Task: estimate the r²SCAN+rVV10 result for W(110), with half a layer of O in threefold hollows (2×1).
Answer: d-band centre of top-layer W relative to the Fermi level -0.15 eV

Task: estimate the transition-state theory on rev-vdW-DF2//r²SCAN+rVV10 result for the reaction RuO4 → RuO4* (between the inhibitors) at a full inhibitor layer of 1,2,4-triazole (bound by triazole → C2H2N3* + ½ H2; 5.4 per nm²) on bare Cu(111) (1.48 nm² cell, gas at 10 Pa) (remark: not checked against measurements; a structure isn't fully relaxed; from a constrained structure, not a true saddle; the inhibitors move aside, over an unknown barrier; the top may be a constrained point on the way into the layer; with estimated vibrations).
Answer: log10 of the reverse rate constant in s⁻¹ (250 °C) 0.2